Calculated properties

monoclinic FeP₅O₁₅ (P2₁/m) by r2SCAN+U+rVV10 -> heat of formation -2.02 eV/atom
orthorhombic ScZrSe₂ (Imm2) by r²SCAN -> scandium electric field gradient (Vzz) 0.42 ×10²¹ V/m², EFG asymmetry parameter η at the Sc site 0.74, Sc quadrupolar coupling magnitude 2.23 MHz, highest nuclear quadrupole resonance frequency of scandium 0.449 MHz, zirconium electric field gradient (Vzz) -3.09 ×10²¹ V/m², EFG asymmetry parameter η at the Zr site 0.07
monoclinic CoNi₅Rh₄ (C2/m) by r²SCAN -> magnetic moment 0.99 μB per atom
hexagonal Hf₅CuSn₃ (P6₃/mcm) by r²SCAN -> ε1 at 633 nm 5.4, absorptive part ε2 of the complex permittivity for 633 nm light 15
triclinic Rb₂PuI₄Cl₂ (P1̄) by r2SCAN+rVV10 shifted to the HSE06 gap -> refractive index n at 38° from [010] (λ = 589 nm) 1.97, principal refractive index at 589 nm (32° from a) 2.05, refractive index (589 nm, 54° from c) 2.45
rhombohedral Y₈GeTe₄Se₃ (R3̄m) by r2SCAN+rVV10 -> C11 126 GPa, C12 37.2 GPa, C13 53.5 GPa, C33 114 GPa, C44 59.5 GPa, C14 -24.0 GPa
TlBr4 (C2/m) by r2SCAN+rVV10 -> number of electrons in occupied 6s states per Tl atom 1.1, centre of gravity of the occupied Tl 6s states with respect to the top of the valence band -5.87 eV, number of electrons in occupied 6p states per Tl atom 1.4, number of electrons in occupied 4p states per Br atom 5.2, centre of gravity of the occupied Br 4p states with respect to the top of the valence band -1.71 eV
orthorhombic La₅Si₂Bi₂ (Cmce) by r2SCAN+rVV10 -> resistivity–mean free path product along the worst axis 58.3 ×10⁻¹⁶ Ω m², transport spin polarization 44 %
CdZnSe2 (P-4m2) by r2SCAN+rVV10 shifted to the HSE06 gap -> refractive index perpendicular to the c axis at 589 nm 2.74, RI at 589 nm (along c) 2.80
orthorhombic TlMnCl₃ (Pnma) by r2SCAN+U -> heat of formation -1.48 eV/atom
orthorhombic Sr₃Au₅ (Cmcm) by r²SCAN -> C11 69.5 GPa, C12 33.2 GPa, C13 35.0 GPa, C22 63.8 GPa, C23 24.1 GPa, C33 51.5 GPa
tetragonal Y₂AlSi₂ (P4/mbm) by r²SCAN -> intraband plasma frequency 3.40 eV, root-mean-square Fermi velocity 5.48 ×10⁵ m/s, interconnect figure of merit ρλ 24.3 ×10⁻¹⁶ Ω m², minimum plasma energy ħω_p 3.23 eV, largest intraband plasma frequency 3.70 eV, ρ0λ along the best axis 19.8 ×10⁻¹⁶ Ω m²
HfAg5 (C2/m) by r²SCAN -> mean atoms-in-molecules (AIM) basin volume for Hf 14.6 Å³, mean atoms-in-molecules (AIM) basin volume for Ag 18.6 Å³
hexagonal Mg₄Rh₂GaAl (P6̄m2) by r²SCAN -> average Bader charge of Mg 1.50 e, average Bader charge of Rh -3.44 e, average Bader charge of Ga -0.28 e, average Bader charge of Al 1.17 e
tetragonal Mn₂CoPt₉ (P4/mmm) by r²SCAN -> magnetisation μ0M 0.83 T, Fermi-level spin polarization 21 %
rhombohedral Sr₃ErRhO₆ (R3̄c) by r2SCAN shifted to the HSE06 gap -> refractive index perpendicular to the c axis at 589 nm 2.03, RI at 589 nm (along c) 2.16
triclinic Zr₃CrMn₈ (P1) by r²SCAN -> Mn–Mn nearest-neighbor distance 2.50 Å, nearest-neighbour bond length d(Cr–Mn) 2.89 Å, nearest-neighbour bond length d(Zr–Mn) 2.91 Å
cubic Sc₂NiIr (Fm3̄m), Ir-193 Mossbauer data by r²SCAN -> isomer shift (IS) at the Ir site relative to Ir metal 2.27 mm/s, Mössbauer quadrupole splitting of iridium 0.00 mm/s
tetragonal Mg₂Rh₄Pt₂B (I4/mmm) by r²SCAN -> intraband plasma frequency 4.93 eV, root-mean-square Fermi velocity 4.30 ×10⁵ m/s, interconnect figure of merit ρλ 9.02 ×10⁻¹⁶ Ω m², minimum plasma energy ħω_p 4.83 eV, largest intraband plasma frequency 5.12 eV, ρ0λ along the best axis 8.32 ×10⁻¹⁶ Ω m²
tetragonal BaSbS₂F (P4/nmm) by r²SCAN -> barium electric field gradient (Vzz) 0.53 ×10²¹ V/m², EFG asymmetry parameter η at the Ba site 0.00, Ba quadrupolar coupling magnitude 3.00 MHz, highest nuclear quadrupole resonance frequency of barium 1.50 MHz, antimony electric field gradient (Vzz) -28.4 ×10²¹ V/m², EFG asymmetry parameter η at the Sb site 0.00
orthorhombic NbV₆Mo₅ (Cmmm) by r²SCAN -> C11 282 GPa, C12 233 GPa, C13 160 GPa, C22 284 GPa, C23 160 GPa, C33 356 GPa
Sc3InSn2 (C2/c) by r²SCAN -> imaginary dielectric function ε2 (interband only) at 0.5 eV 48, imaginary dielectric function ε2 (interband only) at 0.75 eV 39, imaginary dielectric function ε2 (interband only) at 1 eV 36, imaginary dielectric function ε2 (interband only) at 1.25 eV 32, imaginary dielectric function ε2 (interband only) at 1.5 eV 26, imaginary dielectric function ε2 (interband only) at 2 eV 23
trigonal LaY₂Se₃ (P3̄m1) by r2SCAN+rVV10 -> C11 129 GPa, C12 45.4 GPa, C13 72.7 GPa, C33 105 GPa, C44 68.2 GPa, C14 34.0 GPa
V3WAl (P-1) by r²SCAN -> DOS at EF with SOC 0.81 per eV per atom, cohesive energy with SOC 5.14 eV/atom
monoclinic NaLiAg₂Cl₆ (C2/c) by r2SCAN+rVV10 -> intraband plasma frequency 1.74 eV, root-mean-square Fermi velocity 4.28 ×10⁵ m/s, interconnect figure of merit ρλ 78.1 ×10⁻¹⁶ Ω m², minimum plasma energy ħω_p 0.20 eV, largest intraband plasma frequency 2.98 eV, ρ0λ along the best axis 27.2 ×10⁻¹⁶ Ω m²
cubic Er₅Mg₂₄ (I4̄3m) by r²SCAN -> imaginary dielectric function ε2 (interband only) at 0.5 eV 136, imaginary dielectric function ε2 (interband only) at 0.75 eV 82, imaginary dielectric function ε2 (interband only) at 1 eV 42, imaginary dielectric function ε2 (interband only) at 1.25 eV 34, imaginary dielectric function ε2 (interband only) at 1.5 eV 28, imaginary dielectric function ε2 (interband only) at 2 eV 15
tetragonal TiRh₅Zn₄ (P4/mmm) by r²SCAN -> heat of formation -0.60 eV/atom
YAuAl4Ge2 (R-3m) by r²SCAN -> yttrium electric field gradient (Vzz) 0.53 ×10²¹ V/m², EFG asymmetry parameter η at the Y site 0.00, germanium electric field gradient (Vzz) -3.08 ×10²¹ V/m², EFG asymmetry parameter η at the Ge site 0.00, Ge quadrupolar coupling magnitude 14.6 MHz, highest nuclear quadrupole resonance frequency of germanium 2.43 MHz
monoclinic ordered Mn₂Ga₀.₅Al₂.₅ (C2/m) by r²SCAN -> C11 205 GPa, C12 34.3 GPa, C13 42.5 GPa, C22 170 GPa, C23 55.0 GPa, C33 195 GPa
orthorhombic AuPSe (Pca2₁) by r2SCAN+rVV10 shifted to the HSE06 gap -> calculated absorption onset relative to the band gap 0.44 eV, photon energy at which the direct absorption coefficient reaches 10 μm⁻¹ 1.61 eV, coefficient of direct absorption for 589 nm light 51 per μm, photovoltaic efficiency limit of a 0.5 μm film from direct optical transitions 16.5 %
MgIn2 (Immm) by r²SCAN -> absorption cross section per particle volume (C_abs/V) for a small sphere immersed in water, 400 to 700 nm 3.8 μm²/μm³, absorption cross section per particle volume (C_abs/V) for a small sphere immersed in water, 700 to 1350 nm 1.6 μm²/μm³
tetragonal Y₂TiNbSi₂ (P4̄m2) by r²SCAN -> niobium electric field gradient (Vzz) -3.07 ×10²¹ V/m², EFG asymmetry parameter η at the Nb site 0.00, Nb quadrupolar coupling magnitude 23.8 MHz, highest nuclear quadrupole resonance frequency of niobium 3.96 MHz, silicon electric field gradient (Vzz) 0.25 ×10²¹ V/m², EFG asymmetry parameter η at the Si site 0.77